(Ta, N) co-substituted perovskite SrZrO3 (1 Ta on Zr sites and 1 N on O sites per 8 formula units) (stress-free P1 cell, most stable ordering found, pseudocubic frame with a ≤ b ≤ c) was studied in PBEsol on r2SCAN+rVV10 geometries (remark: not checked against measurements), where its avg. N Born effective charge (BEC, aa component) equals -2.01 e, its average N Born charge Z* parallel to b equals -2.03 e and its mean Z*_cc(N) equals -6.01 e.